Crystal	Symmetry	System	Method	Remark	Calculated energy gap [eV]	experiment
In1 P1 Rb1	C2/m	-	DFT-r2SCAN	-	0.91	-
O4 Si1 W1	I4$_{1}$md	Imm2 order	vdW-DF	doubtful: a label or description may not fit the structure that was computed	0.47	-
Mn2HfTeO8	Cmmm	-	HSE12s	-	0.00	-
Bi1 La1 O6 Sn2	R$\bar{3}$	+1.5% uniaxial strain along [11-20], other dimensions held	DFT-PBEsol	-	1.09	-
A15 Nb3Sn	Pm-3n	-3% biaxial strain in the (110) plane, other dimensions held	DFT-HSE06	-	0.00	unstrained Nb3Sn (A15, Pm-3n): band gap 0 eV (a metal, no gap)
Ag1 Cu1 Ir4	Amm2	-1.2% uniaxial strain along [010]	DFT-HSE06	-	0.00	-
Hf3 N7 Nb4	C2/m	-	HISS	-	0.00	-
Hg2 Mg2 Te5 Zn1	R3m	-	DFT-PBEsol	-	0.00	-
Ag1 I4 Li3	Amm2	-	DFT-r2SCAN	-	3.35	-
Al2 As1 Bi1 H2 Rb2	Pm	-	TASK	-	2.57	-
N8 Ti3 Y5	I4/mmm	C2/m order with 58% unlike pairs	DFT-PBEsol	-	0.00	-
Cd1 Cu2 Ge1 S2 Te2	P1	-	DFT-HSE06	-	0.61	-